With PBE0-D3(BJ) on r2SCAN+rVV10 geometries, we obtain for the reaction Si-O + HBr → Si-Br + H-O of one molecule with one Si-O bond in amorphous SiO2 (at one 1.6 Å bond picked as typical, with the attacked Si bonded to 4 O, and the leaving O to 2 Si at an angle of 165° to the bond) (remark: the same calculation in r2SCAN+rVV10 missed its lab check on reaction energies; a learned potential made the glass; the attacked bond doesn't fully break) a reaction energy relative to the gas-phase molecule and the pristine glass (negative = exothermic) of 1.16 eV.